Relaxed structures from a DFT study of O on Si's site at the Frank partial of interstitial type in Si (Fd-3m)

They can include metastable forms and reference structures, such as a clean host or a free molecule. Learned potentials proposed many of the starting structures, and made any amorphous part.

The defect in the dipole's cell (OSi623, charge -2), relaxed in r2SCAN:
624
Lattice="20.0514 -20.3168 -0.0005 20.2121 20.3168 -0.0013 0 0 15.3992" pbc="T T T"
Si 25.352 -12.398 0.018
Si 18.653 -9.76 0.021
Si 14.121 -9.163 0.009
Si 20.904 -9.005 0.037
Si 14.146 -6.77 0.044
Si 27.851 2.845 0.033
Si 25.575 6.799 0.035
Si 18.803 9.02 0.035
Si 25.584 9.19 0
Si 21.051 9.774 0.014
Si 14.336 12.389 0.02
Si 25.374 -10.056 0.051
Si 27.657 -9.534 0.092
Si 27.664 -7.155 0.097
Si 20.944 -6.651 0.072
Si 29.94 -6.64 0.085
Si 23.225 -5.952 0.088
Si 16.382 -5.896 0.065
Si 29.966 -4.281 0.101
Si 23.29 -3.572 0.122
Si 16.403 -3.515 0.113
Si 11.808 -2.811 0.119
Si 25.571 -2.829 0.135
Si 18.685 -2.734 0.119
Si 21.063 2.752 0.116
Si 23.344 3.532 0.107
Si 16.464 3.599 0.13
Si 23.344 5.914 0.057
Si 16.504 5.975 0.092
Si 9.778 6.553 0.125
Si 18.783 6.668 0.07
Si 12.046 7.128 0.11
Si 12.044 9.506 0.091
Si 14.327 10.046 0.053
Si 18.742 -0.362 0.182
Si 25.537 -0.392 0.165
Si 21.023 0.379 0.178
Si 14.175 2.889 0.16
Si 9.756 4.157 0.172
Si 14.185 0.469 0.273
Si 11.921 -0.297 0.424
Si 27.728 0.424 0.522
Si 8.286 -1.334 1.475
Si 5.997 -1.132 1.603
Si 31.072 1.196 1.582
Si 5.938 1.129 1.66
Si 33.422 1.126 1.724
Si 3.825 1.956 1.748
Si 22.056 18.355 1.742
Si 19.703 -19.146 1.767
Si 6.382 -4.758 1.844
Si 8.503 -3.628 1.842
Si 35.693 -1.925 1.801
Si 33.536 -1.134 1.794
Si 37.762 1.975 1.759
Si 22.119 16.013 1.841
Si 19.904 19.16 1.769
Si 24.107 -16.062 1.875
Si 17.541 -15.998 1.856
Si 19.738 -15.202 1.866
Si 26.439 -13.256 1.942
Si 19.751 -12.869 1.904
Si 15.243 -12.245 1.898
Si 21.988 -12.137 1.921
Si 15.273 -9.882 1.93
Si 10.814 -9.566 1.896
Si 17.504 -9.019 1.948
Si 10.862 -7.188 1.89
Si 33.321 -4.746 1.904
Si 35.605 -4.24 1.88
Si 31.105 3.555 1.873
Si 6.354 4.736 1.899
Si 33.242 4.738 1.863
Si 33.267 7.079 1.879
Si 28.852 7.221 1.889
Si 22.201 9.035 1.942
Si 28.892 9.599 1.891
Si 24.428 9.899 1.922
Si 17.702 12.155 1.922
Si 24.431 12.256 1.888
Si 19.936 12.888 1.899
Si 13.251 13.246 1.945
Si 26.615 13.233 1.868
Si 19.925 15.22 1.862
Si 28.742 -10.452 2.021
Si 22.026 -9.798 1.957
Si 24.305 -9.164 1.977
Si 31.007 -7.528 2.027
Si 24.355 -6.792 2.003
Si 17.536 -6.654 1.985
Si 26.645 -6.161 2.02
Si 12.987 -6.028 1.972
Si 19.802 -5.874 2
Si 26.734 -3.728 2.036
Si 12.979 -3.592 2.034
Si 19.849 -3.509 2.037
Si 22.143 -2.772 2.05
Si 15.244 -2.735 2.044
Si 24.523 2.746 2.033
Si 19.904 3.528 2.036
Si 26.785 3.611 2.013
Si 19.929 5.893 1.997
Si 26.737 6.048 1.963
Si 13.114 6.197 2.04
Si 22.192 6.672 1.978
Si 15.394 6.82 2.014
Si 8.693 7.487 2.035
Si 15.414 9.184 1.982
Si 17.688 9.818 1.958
Si 10.962 10.418 2.022
Si 29.094 -3.305 2.085
O 29.576 -1.731 2.09
Si 22.198 -0.395 2.11
Si 24.49 0.344 2.133
Si 17.593 0.421 2.113
Si 17.613 2.797 2.057
Si 10.793 3.151 2.132
Si 13.076 3.792 2.076
Si 15.322 -0.34 2.17
Si 10.876 0.714 2.426
Si 30.16 -0.446 3.036
Si 8.818 -0.065 3.337
Si 5.013 -1.92 3.55
Si 7.141 1.597 3.579
Si 34.565 1.92 3.593
Si 20.727 -18.343 3.692
Si 32.249 -1.571 3.702
Si 2.855 -1.155 3.655
Si 36.785 -1.142 3.683
Si 2.816 1.158 3.671
Si 36.734 1.172 3.664
Si 18.879 18.359 3.693
Si 20.816 -16.001 3.785
Si 23.034 -15.264 3.802
Si 16.435 -15.234 3.78
Si 23.073 -12.951 3.842
Si 16.422 -12.909 3.816
Si 18.637 -12.096 3.831
Si 11.964 -10.221 3.822
Si 9.713 -6.532 3.805
Si 5.175 -4.208 3.759
Si 9.73 -4.142 3.79
Si 32.27 -3.895 3.846
Si 7.44 3.88 3.821
Si 30.016 4.204 3.85
Si 34.476 4.219 3.773
Si 30.005 6.582 3.809
Si 32.13 7.736 3.81
Si 25.587 9.188 3.849
Si 27.747 10.259 3.817
Si 21.049 12.116 3.827
Si 27.788 12.623 3.797
Si 23.261 12.929 3.809
Si 16.61 12.962 3.844
Si 23.218 15.25 3.77
Si 16.628 15.278 3.806
Si 18.843 16.015 3.781
Si 25.353 -12.396 3.867
Si 25.375 -10.053 3.9
Si 18.66 -9.753 3.868
Si 27.658 -9.528 3.941
Si 14.125 -9.157 3.858
Si 20.911 -8.998 3.884
Si 14.148 -6.766 3.892
Si 20.957 -6.644 3.917
Si 16.385 -5.893 3.913
Si 23.243 -5.947 3.931
Si 23.352 3.529 3.942
Si 23.347 5.912 3.903
Si 16.504 5.976 3.942
Si 18.783 6.668 3.919
Si 25.579 6.796 3.881
Si 18.803 9.02 3.884
Si 12.043 9.508 3.947
Si 21.051 9.774 3.863
Si 14.325 10.049 3.906
Si 14.335 12.393 3.874
Si 27.662 -7.146 3.951
Si 29.935 -6.627 3.987
Si 23.321 -3.565 3.958
Si 16.406 -3.514 3.96
Si 25.629 -2.856 3.971
Si 11.807 -2.811 3.969
Si 18.689 -2.733 3.964
Si 18.748 -0.362 4.027
Si 25.839 -0.44 3.998
Si 21.033 0.378 4.015
Si 21.069 2.752 3.96
Si 14.175 2.889 4.01
Si 27.988 2.863 3.964
Si 16.464 3.6 3.979
Si 9.755 4.158 4.023
Si 9.777 6.554 3.976
Si 12.045 7.129 3.962
Si 29.978 -4.265 4.053
Si 14.185 0.469 4.122
Si 28.24 0.393 4.227
Si 11.919 -0.296 4.275
Si 31.29 1.368 5.215
Si 8.283 -1.334 5.325
Si 5.994 -1.131 5.452
Si 33.624 -1.082 5.527
Si 5.934 1.129 5.508
Si 33.564 1.185 5.505
Si 19.705 -19.143 5.611
Si 35.745 -1.928 5.59
Si 3.822 1.957 5.596
Si 37.765 1.977 5.594
Si 22.054 18.357 5.588
Si 19.902 19.162 5.609
Si 24.107 -16.061 5.724
Si 17.539 -15.996 5.698
Si 19.736 -15.204 5.713
Si 13.09 -13.192 5.732
Si 15.268 -12.218 5.747
Si 10.815 -9.565 5.746
Si 10.862 -7.187 5.74
Si 6.382 -4.758 5.693
Si 35.619 -4.238 5.733
Si 8.503 -3.627 5.691
Si 6.354 4.737 5.749
Si 33.306 4.805 5.719
Si 28.851 7.228 5.742
Si 28.892 9.604 5.745
Si 24.431 12.255 5.736
Si 19.935 12.889 5.747
Si 26.615 13.234 5.717
Si 19.925 15.221 5.709
Si 22.118 16.017 5.688
Si 26.439 -13.254 5.791
Si 19.748 -12.871 5.752
Si 21.985 -12.142 5.77
Si 15.286 -9.863 5.779
Si 22.018 -9.805 5.807
Si 24.294 -9.177 5.827
Si 17.515 -9.007 5.796
Si 17.543 -6.645 5.832
Si 12.988 -6.028 5.821
Si 19.81 -5.869 5.844
Si 33.336 -4.742 5.771
Si 31.226 3.637 5.754
Si 19.929 5.893 5.845
Si 26.736 6.056 5.811
Si 22.192 6.67 5.823
Si 22.202 9.034 5.79
Si 15.413 9.184 5.832
Si 17.687 9.819 5.806
Si 24.429 9.898 5.77
Si 17.702 12.156 5.77
Si 13.257 13.249 5.805
Si 28.743 -10.447 5.872
Si 31.014 -7.53 5.898
Si 24.33 -6.811 5.857
Si 26.612 -6.194 5.88
Si 26.67 -3.783 5.906
Si 12.979 -3.592 5.883
Si 19.858 -3.504 5.879
Si 22.158 -2.773 5.883
Si 15.244 -2.736 5.891
Si 22.248 -0.397 5.909
Si 24.569 0.345 5.903
Si 24.522 2.749 5.867
Si 17.615 2.796 5.903
Si 19.906 3.528 5.879
Si 26.771 3.62 5.861
Si 13.074 3.791 5.925
Si 13.112 6.197 5.891
Si 15.393 6.821 5.863
Si 8.693 7.491 5.885
Si 10.964 10.418 5.882
Si 28.944 -3.138 5.979
Si 15.322 -0.341 6.017
Si 17.595 0.42 5.955
Si 10.791 3.151 5.982
Si 28.896 -0.677 6.321
Si 10.869 0.713 6.276
Si 8.81 -0.064 7.189
Si 30.921 0.163 7.191
Si 5.012 -1.919 7.399
Si 7.13 1.597 7.431
Si 34.619 1.938 7.427
Si 20.727 -18.343 7.541
Si 32.524 -1.557 7.497
Si 2.853 -1.154 7.504
Si 36.783 -1.141 7.514
Si 2.816 1.159 7.521
Si 36.772 1.174 7.519
Si 18.878 18.361 7.534
Si 20.815 -16 7.633
Si 16.459 -15.226 7.636
Si 5.175 -4.207 7.608
Si 9.729 -4.142 7.64
Si 34.507 4.233 7.628
Si 27.786 12.627 7.648
Si 23.218 15.254 7.617
Si 18.852 16.017 7.632
Si 23.035 -15.264 7.652
Si 16.43 -12.903 7.668
Si 23.074 -12.949 7.692
Si 25.355 -12.393 7.717
Si 18.642 -12.096 7.682
Si 11.962 -10.222 7.674
Si 18.658 -9.754 7.719
Si 14.125 -9.157 7.707
Si 20.907 -9.004 7.735
Si 14.148 -6.766 7.742
Si 9.713 -6.532 7.656
Si 32.253 -3.854 7.682
Si 7.437 3.88 7.671
Si 29.978 4.192 7.659
Si 23.346 5.911 7.749
Si 29.991 6.573 7.664
Si 25.576 6.797 7.73
Si 32.126 7.732 7.657
Si 18.803 9.02 7.731
Si 25.585 9.19 7.699
Si 21.05 9.776 7.709
Si 27.745 10.263 7.669
Si 21.049 12.117 7.674
Si 14.339 12.39 7.726
Si 23.259 12.934 7.654
Si 16.614 12.961 7.694
Si 16.639 15.278 7.657
Si 25.378 -10.049 7.751
Si 27.663 -9.522 7.793
Si 27.666 -7.139 7.805
Si 20.942 -6.652 7.769
Si 29.93 -6.56 7.823
Si 23.222 -5.962 7.785
Si 16.386 -5.893 7.761
Si 23.278 -3.584 7.817
Si 16.407 -3.513 7.807
Si 25.566 -2.876 7.838
Si 11.807 -2.812 7.818
Si 18.692 -2.734 7.807
Si 21.058 0.376 7.834
Si 21.067 2.751 7.803
Si 27.916 2.84 7.814
Si 23.347 3.526 7.785
Si 16.462 3.599 7.824
Si 16.503 5.974 7.789
Si 9.777 6.554 7.826
Si 18.782 6.669 7.765
Si 12.045 7.128 7.815
Si 12.045 9.507 7.802
Si 14.327 10.047 7.758
Si 29.947 -4.161 7.873
Si 18.762 -0.362 7.858
Si 25.567 -0.449 7.934
Si 14.174 2.887 7.856
Si 9.754 4.158 7.873
Si 14.18 0.467 7.966
Si 11.916 -0.298 8.121
Si 27.818 0.315 8.138
Si 8.276 -1.333 9.177
Si 31.389 1.366 9.206
Si 5.986 -1.132 9.306
Si 33.728 -1.099 9.42
Si 5.925 1.129 9.363
Si 33.673 1.164 9.355
Si 22.052 18.357 9.438
Si 19.718 -19.144 9.468
Si 6.38 -4.755 9.544
Si 8.502 -3.627 9.542
Si 35.83 -1.939 9.467
Si 3.809 1.955 9.454
Si 37.784 1.979 9.455
Si 22.123 16.015 9.539
Si 19.9 19.161 9.459
Si 24.104 -16.063 9.575
Si 17.55 -15.994 9.554
Si 19.745 -15.204 9.567
Si 26.438 -13.254 9.642
Si 13.081 -13.202 9.58
Si 19.751 -12.872 9.604
Si 15.264 -12.227 9.597
Si 21.986 -12.143 9.621
Si 15.28 -9.87 9.63
Si 10.815 -9.564 9.597
Si 17.508 -9.014 9.647
Si 10.863 -7.186 9.591
Si 33.327 -4.729 9.605
Si 35.62 -4.241 9.58
Si 31.186 3.663 9.566
Si 6.351 4.738 9.599
Si 33.304 4.79 9.56
Si 28.843 7.23 9.593
Si 22.198 9.037 9.636
Si 28.89 9.607 9.595
Si 24.421 9.91 9.613
Si 17.707 12.154 9.618
Si 24.427 12.264 9.583
Si 19.939 12.888 9.597
Si 26.613 13.237 9.568
Si 13.255 13.26 9.647
Si 19.932 15.22 9.559
Si 28.744 -10.445 9.722
Si 22.016 -9.807 9.658
Si 24.292 -9.18 9.678
Si 31.004 -7.496 9.735
Si 24.321 -6.816 9.709
Si 17.533 -6.652 9.684
Si 26.601 -6.197 9.731
Si 12.989 -6.028 9.67
Si 19.796 -5.877 9.698
Si 12.98 -3.592 9.731
Si 19.836 -3.513 9.733
Si 22.125 -2.782 9.745
Si 15.245 -2.736 9.739
Si 17.61 2.795 9.748
Si 24.484 2.754 9.729
Si 19.898 3.528 9.723
Si 26.743 3.616 9.724
Si 19.925 5.893 9.69
Si 26.724 6.058 9.664
Si 13.116 6.191 9.738
Si 22.186 6.673 9.667
Si 15.396 6.817 9.713
Si 8.693 7.491 9.735
Si 15.417 9.18 9.681
Si 17.69 9.817 9.655
Si 10.96 10.438 9.724
Si 26.641 -3.788 9.764
Si 28.916 -3.142 9.831
Si 22.149 -0.404 9.793
Si 17.593 0.419 9.789
Si 24.414 0.355 9.827
Si 10.793 3.149 9.831
Si 13.077 3.787 9.774
Si 15.322 -0.341 9.857
Si 28.81 -0.701 10.135
Si 10.875 0.712 10.125
Si 8.815 -0.064 11.036
Si 30.848 0.09 11.056
Si 4.999 -1.918 11.254
Si 32.518 -1.575 11.331
Si 7.136 1.597 11.277
Si 34.633 1.943 11.309
Si 20.709 -18.346 11.412
Si 2.837 -1.155 11.363
Si 36.82 -1.139 11.395
Si 2.802 1.158 11.383
Si 36.784 1.175 11.378
Si 18.905 18.36 11.402
Si 20.814 -16.003 11.49
Si 23.033 -15.266 11.505
Si 16.455 -15.228 11.486
Si 23.072 -12.951 11.544
Si 16.428 -12.906 11.52
Si 18.64 -12.098 11.533
Si 11.96 -10.228 11.524
Si 9.713 -6.53 11.505
Si 5.174 -4.206 11.46
Si 9.73 -4.141 11.489
Si 32.247 -3.87 11.527
Si 7.438 3.88 11.52
Si 29.96 4.174 11.507
Si 34.499 4.236 11.481
Si 29.986 6.565 11.509
Si 32.123 7.724 11.507
Si 25.576 9.208 11.538
Si 27.743 10.266 11.519
Si 21.049 12.116 11.527
Si 27.787 12.629 11.497
Si 23.26 12.93 11.509
Si 16.618 12.958 11.542
Si 16.643 15.273 11.502
Si 23.218 15.252 11.472
Si 18.855 16.016 11.481
Si 25.354 -12.394 11.568
Si 25.376 -10.05 11.602
Si 18.654 -9.757 11.569
Si 27.662 -9.523 11.642
Si 14.122 -9.162 11.558
Si 20.902 -9.008 11.586
Si 14.145 -6.77 11.593
Si 20.935 -6.656 11.621
Si 23.213 -5.967 11.637
Si 16.381 -5.897 11.614
Si 23.317 3.541 11.641
Si 23.331 5.923 11.597
Si 16.506 5.973 11.64
Si 18.785 6.666 11.617
Si 25.557 6.824 11.568
Si 18.804 9.019 11.583
Si 12.047 9.502 11.636
Si 21.051 9.773 11.562
Si 14.328 10.047 11.602
Si 14.342 12.392 11.567
Si 27.662 -7.139 11.655
Si 29.924 -6.553 11.672
Si 29.934 -4.148 11.732
Si 23.261 -3.59 11.672
Si 16.399 -3.517 11.66
Si 25.544 -2.881 11.696
Si 11.809 -2.811 11.668
Si 18.678 -2.737 11.664
Si 18.714 -0.364 11.714
Si 20.979 0.38 11.701
Si 21.043 2.754 11.654
Si 27.888 2.83 11.667
Si 14.177 2.887 11.708
Si 16.466 3.596 11.677
Si 9.755 4.157 11.721
Si 9.778 6.553 11.674
Si 12.047 7.125 11.657
Si 25.52 -0.454 11.79
Si 14.191 0.467 11.818
Si 11.924 -0.297 11.971
Si 27.778 0.29 11.997
Si 8.281 -1.334 13.023
Si 31.349 1.349 13.043
Si 5.992 -1.132 13.151
Si 5.935 1.129 13.209
Si 33.633 1.15 13.205
Si 19.683 -19.144 13.34
Si 35.806 -1.939 13.317
Si 33.694 -1.112 13.278
Si 3.822 1.955 13.299
Si 37.735 1.972 13.344
Si 22.043 18.358 13.305
Si 19.887 19.161 13.34
Si 24.107 -16.063 13.426
Si 17.535 -16 13.411
Si 19.734 -15.209 13.419
Si 13.077 -13.211 13.431
Si 15.259 -12.232 13.448
Si 10.813 -9.567 13.447
Si 10.862 -7.188 13.44
Si 6.382 -4.756 13.394
Si 33.339 -4.741 13.444
Si 35.626 -4.246 13.423
Si 8.503 -3.627 13.391
Si 31.175 3.648 13.41
Si 6.354 4.736 13.449
Si 33.293 4.778 13.415
Si 28.842 7.223 13.442
Si 28.89 9.6 13.442
Si 24.43 12.257 13.437
Si 19.936 12.888 13.45
Si 26.613 13.236 13.418
Si 19.926 15.221 13.413
Si 22.118 16.016 13.392
Si 26.439 -13.256 13.491
Si 19.744 -12.876 13.456
Si 21.981 -12.147 13.472
Si 15.277 -9.874 13.481
Si 22.012 -9.811 13.508
Si 24.288 -9.183 13.529
Si 17.506 -9.017 13.498
Si 17.532 -6.654 13.535
Si 12.987 -6.029 13.522
Si 26.708 3.674 13.544
Si 19.927 5.893 13.547
Si 26.705 6.088 13.487
Si 22.189 6.672 13.528
Si 22.2 9.035 13.491
Si 15.416 9.182 13.529
Si 17.689 9.818 13.507
Si 24.426 9.9 13.471
Si 17.703 12.155 13.472
Si 13.26 13.249 13.49
Si 28.744 -10.45 13.569
Si 31.017 -7.537 13.554
Si 24.317 -6.819 13.56
Si 26.596 -6.201 13.581
Si 19.796 -5.878 13.55
Si 26.634 -3.793 13.614
Si 12.979 -3.593 13.583
Si 19.835 -3.514 13.587
Si 22.122 -2.779 13.601
Si 15.243 -2.737 13.594
Si 22.111 -0.401 13.626
Si 17.612 2.796 13.607
Si 24.468 2.762 13.565
Si 19.901 3.528 13.586
Si 13.077 3.789 13.624
Si 13.115 6.195 13.587
Si 15.396 6.818 13.562
Si 8.693 7.488 13.584
Si 10.966 10.412 13.559
Si 28.899 -3.129 13.693
Si 15.321 -0.341 13.719
Si 17.591 0.42 13.662
Si 24.355 0.362 13.662
Si 10.794 3.15 13.681
Si 28.717 -0.681 14.046
Si 10.877 0.712 13.974
Si 8.818 -0.066 14.885
Si 30.778 0.074 14.881
Si 5.015 -1.92 15.101
Si 7.14 1.596 15.127
Si 32.457 -1.586 15.178
Si 2.857 -1.155 15.21
Si 2.818 1.157 15.225
Si 34.496 1.901 15.223
Si 20.729 -18.344 15.251
Si 20.815 -16.002 15.338
Si 16.432 -15.242 15.34
Si 5.175 -4.208 15.31
Si 9.73 -4.142 15.339
Si 36.745 -1.146 15.276
Si 36.685 1.169 15.258
Si 34.471 4.208 15.343
Si 27.787 12.625 15.346
Si 23.218 15.25 15.321
Si 18.844 16.017 15.335
Si 18.85 18.363 15.27
Si 23.034 -15.265 15.353
Si 23.072 -12.952 15.393
Si 16.416 -12.916 15.372
Si 18.632 -12.103 15.384
Si 11.96 -10.23 15.373
Si 9.712 -6.531 15.355
Si 32.256 -3.894 15.359
Si 7.44 3.879 15.37
Si 29.938 4.152 15.351
Si 29.993 6.549 15.356
Si 32.118 7.722 15.356
Si 27.745 10.261 15.368
Si 21.049 12.116 15.377
Si 23.261 12.929 15.359
Si 16.611 12.961 15.395
Si 16.632 15.277 15.36
